Simulation summary

Compound & Symmetry & System & Theory & Remark & Result & lab value \\
\hline
SiH$_{3}$CH$_{3}$* → CH$_{3}$* + SiH$_{3}$* on F-precovered, Si-terminated TaSi$_{2}$(10$\bar{1}$2) (15.7 F/nm²) & - & 1.53 nm² of surface per periodic cell & rev-vdW-DF2 & the layer has a lower arrangement that the search missed; the barrier may be too high, as the path starts above the reactants' lowest state; the surface itself rearranges; counts from the reactant's rearranged layer; the top may be too high, as its layer is in a higher form than the reactant's; the search may have missed a lower arrangement of the layer; may include a further rebuilding of the surface & C-Si distance in the transition state (breaking bond) 2.06 Å; magnitude of the transition state's imaginary frequency (rigid slab) 148 cm-1; net Bader charge on the adsorbate in the transition state -0.04 e; zero-point correction to the forward barrier 0.00 eV & - \\
the gas-phase protolysis MoI4 + (CH3)2NNH2 → Mo(CH3N(CH3)NH)I3 + HI & - & - & PBE0-D3(BJ)//ωB97X-D3(BJ) & the same calculation in ωB97M-V missed its lab check on activation energies; the saddle lies below the separated products & activation enthalpy at 298 K (from separated reactants, triplet path) -9.4 kJ/mol & - \\
hydroxylated (0001) surface of wurtzite ZnO with 5.6 bridging OH groups per nm² & - & O atom (in C2H5OZn; bonded to C and Zn, and to Zn of the surface) of the adsorbed product of the step O-ZnEt* + H2O2 → O-Zn(OEt)* + H2O (earlier: ZnEt2 binds at O-H and loses Et as C2H6), areal coverage of 0.92 per square nanometer & HSE06 ΔSCF on r2SCAN+rVV10 geometries & not checked against measurements; the slab has an unscreened polarization field; the product may have lower forms & core-level O 1s binding-energy shift (relative to O bonded to H and O in gaseous H2O2) -6.80 eV & - \\
zinc blende ZnSe & - & point defect Ag$_\text{Zn}$, minimum-energy configuration at every charge state & DD-r2SCAN & not checked against measurements & transition level above valence band (0/-1) 0.53 eV; pressure coefficient of the transition level's height above the valence band (0/-1) 3 meV/GPa; pressure coefficient of the transition level's depth below the conduction band (0/-1) 67 meV/GPa & ZnSe (F-43m): defect level above the valence band 430 meV (for Ag, acceptor) \\
AP-stacked MgBr$_{2}$-on-GaSe bilayer upon sliding from AbbA BaC to AbbA CbA stacking & - & bottom-up stacking notation, uppercase anions, strained into a commensurate 1×1 cell & optB86b-vdW & not checked against measurements & lattice constant 3.791 Å; change in the electrostatic potential step (vacuum above minus below) 29.2 mV; switchable 2D polarization (half the magnitude of the change in the vertical dipole per area) 0.129 pC/m & - \\
amorphous In-Ga-Zn oxide (In:Ga:Zn = 1:4:1) & - & Ga atom (bonded to 4 O at 1.85 to 1.86 Å), defect-free, quenched sample 6 & LAK on r2SCAN geometries & such values missed their lab check; a learned potential made the glass & quadrupole coupling C_Q of ⁷¹Ga -10.9 MHz & - \\
BiSbTe$_{3}$ & P2/m & point defect F$_\text{i}$, alloy with ordered site occupancies & HSE06 & a lower state may be missing; this method missed its lab check & highest stable charge 1 e; lowest stable charge -1 e & - \\
amorphous In-Ga mixed oxide with a molar In-to-Ga ratio of 3:1 & - & O atom (bonded to 4 In; 2.85 Å from the defect) at an O vacancy (charge 0; the missing O was bonded to 4 In; nearest metals In at 1.5 Å, In at 2.2 Å, In at 2.2 Å, In at 2.5 Å and In at 3.7 Å) & LAK on r2SCAN geometries & such values missed their lab check; a learned potential made the glass & quadrupole coupling C_Q of ¹⁷O -1.84 MHz & - \\
c-BN & - & Be$_\text{B}$-Si$_\text{B}$ pair, minimum-energy configuration at every charge state & HSE06 & not checked against measurements & change in formation energy at a hydrostatic volume change of -1.5% (charge 0) 345 meV; change in formation energy at a hydrostatic volume change of +1.5% (charge 0) -338 meV; change in formation energy at -2% biaxial strain in the (001) plane in the most favourable orientation (charge 0) 674 meV; change in formation energy at +2% biaxial strain in the (001) plane in the most favourable orientation (charge 0) -726 meV; change in formation energy at -1% strain under uniaxial stress along [110] in the most favourable orientation (charge 0) 162 meV; change in formation energy at +1% strain under uniaxial stress along [110] in the most favourable orientation (charge 0) -190 meV & - \\
non-defective In-O bond near the Al$_{2}$O$_{3}$-on-In$_{0.5}$Ga$_{0.5}$As(001) interface (cation-terminated) & - & 0.5 Å into the amorphous Al2O3 from interface 1, the upper cation-terminated (001) face of In0.5Ga0.5As against Al2O3, total charge 0, reaction: among the atoms of In-O + HF, a step that breaks In-O and F-H and forms O-H & HSE06 & one path at one site in one model; not checked against measurements & energy of the initial state relative to the neutral site alone and HF in the gas 0.73 eV; energy of the final state relative to the neutral site alone and HF in the gas -0.38 eV & - \\
InGaAs$_{2}$ & - & gallium recoil atom, CuAu-type ordered zinc blende, 4-fold As coordination, 144-atom cell, T = 0 K, PKA direction [-0.75 1 0.93] at 65° to the closest bond, passing 2.0 Å from the In atom 3.6 Å ahead, one MD run, PKA energy 8.29 eV & r2SCAN & not checked against measurements & energy stored in the relaxed damage 4.65 eV & - \\
gaseous RuOCl & - & name: chlorooxoruthenium & binary-encounter-Bethe (BEB) theory on G0W0 levels//ωB97X-D3(BJ) & not checked against measurements; a ground state's spin is unsure & peak total electron-impact ionization cross section 10.6 Å²; electron energy at the peak of the ionization cross section 78 eV & - \\
β-Ga$_{2}$O$_{3}$ & C2/m & Al$_\text{Ga}$-Ca$_\text{Ga}$ pair, charge +1, spin 1, on the Ga site with 6 O at a mean 2.00 Å and the Ga site with 6 O at a mean 2.00 Å, about C1 symmetry, nucleus: Al with 6 O at 1.88 to 1.96 Å, part of the defect, 5.24 Å from the atom with the most spin & HSE06 & the isotropic part lacks core polarization & principal ²⁷Al hyperfine value (smallest in size) -7.10 MHz; principal ²⁷Al hyperfine value (middle in size) -8.92 MHz; principal ²⁷Al hyperfine value (largest in size) -9.04 MHz & - \\
Mo(110) (clean) & - & band of the umbrella of CH3 bonded to N (2 modes per cell) at the reacting site before the step NMe2* → MeN=CH2* + H* (earlier: NMe2 is adsorbed alone), cell covering 1.1 square nanometres & r2SCAN+rVV10 & such values missed their lab check in r2SCAN+rVV10 & harmonic wavenumber of the band's lowest mode 1419 cm-1; harmonic wavenumber of the band's highest mode 1448 cm-1 & - \\
breaking of the Si-N bond of Si(OSiH$_{3}$)(NH$_{2}$)$_{2}$-NHSiH$_{3}$ by a pair of HF in water (silicon oxynitride cluster model) & - & 3 extra explicit H2O, [preassociated etchant] = 1 M, associative mechanism & ωB97M-V/C-PCM//B3LYP-D4 & this method missed its lab check & Gibbs energy of the product complex relative to the separated reactants (25 °C) -128.2 kJ/mol & - \\
hydroxyl-covered monoclinic ZrO$_{2}$($\bar{1}$11) with a bridging OH density of 4.5 × 10¹⁴ cm⁻² & - & surface Zr atom (bonded to 6 O, and to Cl of the adsorbate; 1.5 Å below the adsorbate-free surface's top heavy atom; one of 2 alike) beside intact adsorbed HfCp2Cl2, areal coverage of 0.75 per square nanometer & r2SCAN ΔSCF on r2SCAN+rVV10 geometries & its lab check passed, but had no case like this; partly dissociated, with a bond stretched by over 18%; at best metastable, as a reacted form is lower; a bond of the surface opens; less sure for a transition metal in a compound & core-level Zr 3d5/2 binding-energy shift (relative to the substrate's own line) 0.09 eV; initial-state part of the Zr 3d5/2 shift (relative to the substrate's own line) 0.11 eV; final-state (screening) part of the Zr 3d5/2 shift (relative to the substrate's own line) -0.02 eV & - \\
Ta interstitial in hydrogenated amorphous silicon carbonitride (a-SiCN:H, 39 at.% H) & - & mean of per-cell minimum-energy sites & PBEsol on r2SCAN geometries & not checked against measurements; the glass is a bond-switching model; this method may prefer other sites & transition level above valence band (+2/+1) 0.12 eV; transition level above valence band (+1/0) 1.89 eV & - \\
intermediate in the aqueous cleavage of the B-O bond of [B(OH)3-OSiH3]⁻ (a cluster model of borosilicate glass) by HF & - & 3 further explicit waters, etchant at 1 mol/L, dissociative path; at this point: with the bond broken and nothing in its place & B3LYP-D4/C-PCM & - & B-O distance (bond to the leaving group) 4.366 Å & - \\
amorphous In-Ga-Zn-O (In:Ga:Zn = 3:1:2) & - & O atom (neighbours Ga at 1.82 Å (which has 4 O), Zn at 1.91 Å (4 O), In at 2.13 Å (6 O)), pristine structure from quench run 7, 1 eV line broadening, absolute energy scale set by the measured peak of ZnO & LAK with a full core hole on r2SCAN geometries & not checked against measurements; a learned potential made the glass & peak cross-section of the O K-edge absorption (1st of 2 peaks) 0.82 Mb; peak cross-section of the O K-edge absorption (2nd of 2 peaks) 1.12 Mb & - \\
HfZrO$_{4}$ & Pc & Ti$_\text{Hf}$-H$_\text{i}$ pair, polar orthorhombic phase, Hf and Zr in alternate (001) planes, charge -3, spin 1, about C1 symmetry, nucleus: Zr with 7 O at 2.07 to 2.34 Å, 3.4 Å from the atom with the most spin & r2SCAN on HSE06 geometries & not checked against measurements & quadrupole coupling eQVzz/h of ⁹¹Zr 20.4 MHz & - \\
(101) surface of α-cristobalite SiO$_{2}$ with 4.9 Q³ silanols/nm² & - & band of the Zr-O stretch of OH bonded to Zr (the lower in wavenumber of 2 such; 2 modes per cell) at the reacting site before the step Zr-O-H* + Hf(NMe2)4 → Zr-O-Hf(NMe2)3* + HNMe2 (earlier: ZrCl4 binds at O-H and loses Cl as HCl, then H2O replaces the grafted group's Cl with OH, releasing HCl (three times)), cell covering 1.6 square nanometres & PBEsol & such values missed their lab check in r2SCAN+rVV10; less sure, as it couples to atoms that were held & harmonic wavenumber (intensity-weighted mean) 562 cm-1 & - \\
HfO2 & Pca21 & C on O's site next to N on O's site, charge +3, at a 3-fold site of O, C1 symmetry & r2SCAN & the structure may be metastable in r2SCAN & bond length C-N (at the defect) 1.274 Å; net spin moment 0 μB & - \\
hydroxylated α-Al2O3(0001), with 15.3 bridging OH per nm² & - & surface O atom (bonded to H and 2 Al, and to Al of the adsorbate; level with the adsorbate-free surface's top heavy atom; one of 2 alike) beside the adsorbed product of the step O-H* + AlMe2(OiPr) → O-AlMe(OiPr)* + CH4, coverage 0.73 per nm² & HSE06 ΔSCF on r2SCAN+rVV10 geometries & its lab check passed, but had no case like this; the product may have lower forms & core-level O 1s binding energy (from the vacuum level of the adsorbate-free surface, calibrated to one measured line) 536.30 eV; core-level O 1s binding-energy shift (relative to the substrate's own line) 2.14 eV & - \\
amorphous In-Ga mixed oxide with a molar In-to-Ga ratio of 1:5 & - & Ga atom (bonded to 4 O; 3.79 Å from the defect) at interstitial H (charge -1; as H on metal; nearest metals Ga at 1.5 Å, Ga at 3.0 Å, Ga at 3.0 Å, Ga at 3.2 Å and Ga at 3.3 Å) & HSE06 on r2SCAN geometries & such values missed their lab check; a learned potential made the glass; usually not the lowest form at this charge & quadrupole coupling C_Q of ⁷¹Ga 23.7 MHz & - \\
bare GaAs(110) surface & - & surface Ga atom (bonded to 3 As, and to N of the adsorbate; 0.4 Å below the adsorbate-free surface's top heavy atom) beside intact adsorbed HNMe2, areal coverage of 0.74 per square nanometer & HSE06 ΔSCF on r2SCAN+rVV10 geometries & its lab check passed, but had no case like this & core-level Ga 2p3/2 binding-energy shift (relative to the substrate's own line) 0.07 eV & - \\
unmodified platinum (111) & - & ordered monolayer of the thiol C10H5F17S (R-SH → RS* + ½ H2, R = 1H,1H,2H,2H-perfluorodecyl), packing density 3.75 molecules/nm², 1 per supercell & r2SCAN+rVV10 on rev-vdW-DF2 geometries & not checked against measurements & reaction energy per molecule (from the uncoated surface and the gas, negative if favourable) -2.46 eV; work function of the uncoated surface 5.83 eV & - \\
3C-SiC (F-43m) with Pb on 1.56% of the C sites (7.6×10²⁰ cm⁻³) & - & periodic array of neutral dopants, at the undoped r2SCAN lattice, no spin-orbit coupling & LAK on r2SCAN geometries & the same calculation in HSE06 missed its lab check; other states lie between the host-like edges & calculated change in the band gap on doping (between the host-like band edges) 0.075 eV & - \\
N on O's site near the interface of amorphous HfO2 on amorphous InGa3Zn2O8 & - & 0.6 Å into the amorphous InGa3Zn2O8 from interface 1, at a site bonded to 1 Ga + 1 Hf + 1 Zn & HSE06 & one site in one model; shallow levels aren't counted; includes a wider rearrangement of the stack; a more oxidized form may be more stable & stable charge with the Fermi level at the VBM of amorphous InGa3Zn2O8 5 e; stable charge with the Fermi level at the CBM of amorphous InGa3Zn2O8 -1 e & - \\
hydroxylated (001) face of anatase-phase TiO$_{2}$ bearing 4.7 terminal OH groups per square nanometer & - & Hf atom (bonded to 4 O, and to 2 O of the surface) of intact adsorbed Hf(OMe)4, areal coverage of 0.78 per square nanometer & PBEsol ΔSCF on r2SCAN+rVV10 geometries & its lab check passed, but had no case like this; the real surface's full reconstruction is left out; its calibration, in a metal, may not carry over; less sure for a transition metal in a compound & core-level Hf 4f7/2 binding energy (from the vacuum level of the adsorbate-free surface, calibrated to one measured line) 21.82 eV & - \\
the aqueous cleavage of the Si-Si bond of SiH(SiH3)2-SiH3 (a cluster model of silicon) by water & - & no further explicit waters, etchant at 1 mol/L, direct path with no adduct & ωB97M-V/SMD//B3LYP-D4 & this method missed its lab check & gas-phase electronic part of the Gibbs energy barrier at 25 °C 175.0 kJ/mol; continuum solvation part of the Gibbs energy barrier at 25 °C -24.4 kJ/mol; zero-point part of the Gibbs energy barrier at 25 °C 4.1 kJ/mol; thermal enthalpy part of the Gibbs energy barrier at 25 °C -2.8 kJ/mol; entropic (-TΔS) part of the Gibbs energy barrier at 25 °C 28.5 kJ/mol & - \\
cubic Y$_{2}$O$_{3}$ & Ia$\bar{3}$ & point defect Zn$_\text{Y}$, charge -2, spin 1/2, on the Y site with 6 O at a mean 2.28 Å, about C1 symmetry, nucleus: O with 4 Y at 2.22 to 2.29 Å, 3.67 Å from the atom with the most spin & HSE06 & this charge is never the stable one & principal ¹⁷O hyperfine value (smallest in size) -12.8 MHz; principal ¹⁷O hyperfine value (middle in size) -13.2 MHz; principal ¹⁷O hyperfine value (largest in size) -24.4 MHz; core-polarization part of the isotropic ¹⁷O hyperfine coupling 2.60 MHz & - \\
Si(111) with CH$_{3}$ chemisorbed on all top-layer Si atoms, one per atom & - & O atom (in N2O; bonded to N, and to Si of the surface) of reacted N2O (turned into CH3N2O (with CH3 from the slab, on Si)), areal coverage of 0.87 per square nanometer & r2SCAN ΔSCF on r2SCAN+rVV10 geometries & other products may be lower & core-level O 1s binding energy (from the vacuum level of the adsorbate-free surface, calibrated to one measured line) 536.08 eV & - \\